Simulation summary

* AuAg$_2$Sn [I$\bar{4}$m2]: PET-OMat-S (machine-learned potential) K$_0$ 77 GPa